DFT results

compound & system & theory & center-to-ligand Hf-S separation [Å] & S-Hf-S bond angle (min.) [degrees] & largest angle subtended at Hf by two S atoms [degrees] \\
\hline
gaseous Hf(SH)4 & name: tetrakis(sulfanyl)hafnium & ωB97X-D3(BJ) & 2.412 & 109 & 110 \\